Formula	Symmetry	Theory	V/N [Å^3/atom]
GeSi3Zr2	C2	PET-OMat-S (machine-learned potential)	17.2
Lu3O6Y	Pm	LDA	12.1
NbO10V3	Amm2	WC	14.6
boron subphosphide	R-3m	PBE	8.8